Computed values

compound; symmetry; system; functional; remark; result
MAX-phase CGeNb2; -; on the lattice of Nb2AuC; DFT (LDA); -; DOS near E_F (about ±0.2 eV) 0.478 states/eV per atom
AlGa3P2Sb2; Pmm2, #25; -; DFT-r2SCAN; -; mean atomic volume 24 Å3/atom
C3In2N6; C2/m, #12; +3% uniaxial strain along [100]; r²SCAN+D4; -; "strain-induced change in total energy 1.910 meV/atom; applied uniaxial stress (σ > 0 for tension) 1.712 GPa"
In2Al2NSb3; P3m1; -; DFT-r2SCAN; -; formation enthalpy 0.0 eV per atom
Cs2Cu2Cl2IBr; Amm2; +4.5% uniaxial strain along [001]; DFT-HSE06; -; lowest zone-centre optic mode frequency (negative when imaginary) 35.16 cm^-1
CaMgScWO6; Cm; -; SevenNet-l3i5 (machine-learned potential); -; "Voigt–Reuss–Hill shear modulus 65.79 GPa; Young's modulus (Voigt–Reuss–Hill average) 172.4 GPa; highest Gamma-point phonon wavenumber of the calculated cell 816.6 cm^-1; excess enthalpy over a mechanical mixture of C2/m Ca2ScWO6 and C2/m Mg2ScWO6 12.17 meV/atom; Poisson's ratio (Voigt–Reuss–Hill average) 0.310; longitudinal sound velocity v_l (polycrystalline) 6.683 km s⁻¹"
Ba2Pd; I4/mmm, #139; on the lattice of Sr2Pd; DFT-PBEsol; -; "DOS near E_F (about ±0.2 eV) 0.911 states/eV per atom; average Fermi velocity 3.339 10⁵ m/s"
AlHfNaO6Pb; R3, #146; -; r²SCAN+rVV10; -; theoretical band-gap energy 2.3 eV
O6SnSrTe; P312, #149; -; PET-OMAD-S (machine-learned potential); -; K_0 90 GPa
AlAu3Zn2; Cmmm, #65; at 2.5 GPa; DFT (LDA); -; DOS near E_F (about ±0.2 eV) 0.222 states/eV per atom
HgTe5Zn4; R3m, #160; +3% uniaxial strain along [1-100]; DFT-r2SCAN; without LO-TO splitting; top zone-centre optical mode 193 cm^-1
CGeSi; Imm2, #44; +3% uniaxial strain along [100], other dimensions held; DFT-r2SCAN; without LO-TO splitting; top zone-centre optical mode 661 cm^-1